Calculated properties

| crystal | case | functional | remark | result |
|---|---|---|---|---|
| glassy Ga2O3 | O atom (bonded to 3 Ga; 2.09 Å from the defect) at an O vacancy holding one H (charge -1; as H on metal; the missing O was bonded to 3 Ga; nearest metals Ga at 1.4 Å, Ga at 1.7 Å, Ga at 2.1 Å, Ga at 3.1 Å and Ga at 3.5 Å) | DFT (r2SCAN) | such values missed their lab check; a learned potential made the glass; metals trap two of the electrons | ¹⁷O quadrupole coupling C_Q (eQV_zz/h) 4.55 MHz; ηQ 0.88 |
| amorphous In-Ga-Zn oxide (In:Ga:Zn = 1:2:1) | O atom (bonded to 1 In and 2 Ga at 1.87 to 2.19 Å), defect-free, quenched sample 5 | r2SCAN with semicore states | such values missed their lab check; a learned potential made the glass | ¹⁷O quadrupole coupling C_Q (eQV_zz/h) 5.74 MHz |
| In-Zn-O in the amorphous phase (In:Zn at. ratio 2:1) | O atom (bonded to 3 In and 1 Zn; 3.75 Å from the defect) at interstitial H (charge -1; as a hydroxyl; nearest metals In at 2.4 Å, In at 2.7 Å, In at 2.7 Å, In at 2.8 Å and Zn at 2.8 Å) | LAK on r2SCAN geometries | such values missed their lab check; a learned potential made the glass; the structure isn't a minimum in HSE06; it may ionize in a larger cell; metals trap two of the electrons, and in HSE06 such forms are almost never as stable as charge +1 | ¹⁷O quadrupole coupling C_Q (eQV_zz/h) 1.50 MHz |
| a-In–Ga–Zn–O with cation ratio In:Ga:Zn = 2:1:1 | O atom (bonded to 4 In; 3.11 Å from the defect) at an O vacancy with one H 2.6 Å away (charge -1; as H on metal; the missing O was bonded to 3 In; the metals nearest to the vacant site are In at 1.7 Å, In at 1.8 Å, In at 2.3 Å, In at 3.1 Å and Ga at 3.4 Å) | HSE06 on r2SCAN geometries | such values missed their lab check; a learned potential made the glass; it may ionize in a larger cell; metals trap two of the electrons, and in HSE06 such forms are almost never as stable as charge +1 | ¹⁷O quadrupole coupling C_Q (eQV_zz/h) 2.99 MHz |